Li6SbBi [R-3m], Bi-site Te, -0.5% biaxial strain in the (0001) plane (cubic {111}), 1 in 4 substituted | PBEsol (remark: doubtful: the moment doesn't fit the electron count, so bands are partly filled on this k-mesh) | net spin magnetic moment per cell: 0.765 μ_B | maximum spin magnetic moment on a single atom: 0.015 μ_B
rock-salt CsCl [Fm-3m], neutral Cl vacancy, 32-atom cell | PBE (remark: doubtful) | net spin magnetic moment per cell: 0.990 μ_B
ordered Ge1.5Si1.5N4 [P-6], Ge-site Ga, 1 out of 6 | PBEsol (remark: doubtful) | net spin magnetic moment per cell: 0.455 μ_B | maximum spin magnetic moment on a single atom: 0.093 μ_B
MnNa4N2S [P4/mmm], neutral Na vacancy (10-fold site), simulation box of 32 atoms | MS2 (remark: doubtful) | net spin magnetic moment per cell: 2.851 μ_B
BiTiLa2O6 [R3], Ti-site Sn, 1 out of 4 | PBEsol | net spin magnetic moment per cell: 4 μ_B | maximum spin magnetic moment on a single atom: 0.106 μ_B
LaYNb2O8 [C2], Re substituting for Nb (site 2 of 2), 1 in 4 | r2SCAN | net spin magnetic moment per cell: 2 μ_B | maximum spin magnetic moment on a single atom: 1.505 μ_B
ilmenite-type TiZnO3 [R-3], Ti-site Bi, 1 out of 8 | LDA | net spin magnetic moment per cell: 0.999 μ_B | maximum spin magnetic moment on a single atom: 0.188 μ_B
GeSi5C5Sn [R3], Si-site P (site 2 of 3), 1 out of 10 | PBE (remark: doubtful) | net spin magnetic moment per cell: 0.099 μ_B | maximum spin magnetic moment on a single atom: 0.016 μ_B
GeSb2Se2Te2, Te-site P (3-fold site) in a sheet, 1 out of 8 | PBEsol (remark: doubtful: the moment doesn't fit the electron count, so bands are partly filled on this k-mesh) | net spin magnetic moment per cell: 0.778 μ_B | maximum spin magnetic moment on a single atom: 0.091 μ_B
InAlO3 [R32], neutral In vacancy, 40-atom cell | RPBE | net spin magnetic moment per cell: 3 μ_B | maximum spin magnetic moment on a single atom: 0.491 μ_B
AlScYN3 [P3m1], N-site C (next to 3 Al and 3 Sc), 1 out of 12 | PBE | net spin magnetic moment per cell: 0.958 μ_B
AlGa2N3 [P3m1], neutral Al vacancy, simulation box of 24 atoms | PBE (remark: doubtful) | net spin magnetic moment per cell: 1 μ_B
AlLaO3 [I4/mcm], neutral Al vacancy, simulation box of 40 atoms | RPBE | net spin magnetic moment per cell: 2.998 μ_B | maximum spin magnetic moment on a single atom: 0.204 μ_B
TiSrO3 [P4/mmm], O-site N (site 2 of 2), 16.7% N doping, +1% biaxial strain in the (001) plane | PBE | net spin magnetic moment per cell: 0.984 μ_B | maximum spin magnetic moment on a single atom: 0.465 μ_B
Zn2CdMg2O5 [Cm], neutral Zn vacancy (site 1 of 2), simulation box of 30 atoms | r²SCAN+D4 | net spin magnetic moment per cell: 2 μ_B | maximum spin magnetic moment on a single atom: 0.370 μ_B
orthorhombic FeSe2, neutral Fe vacancy, simulation box of 24 atoms | optB86b-vdW (remark: doubtful: the moment doesn't fit the electron count, so bands are partly filled on this k-mesh) | net spin magnetic moment per cell: 0.630 μ_B | maximum spin magnetic moment on a single atom: 0.176 μ_B